DFT results

PBEsol predicts that diffusion of the pair of substitutional Si and a vacancy on Al sites along the Σ3 (112)[1-10] symmetric tilt grain boundary in L12 Al3Sc (remark: not checked against measurements) has a segregation energy from the same defect in bulk Al3Sc (negative if bound) of -0.85 eV.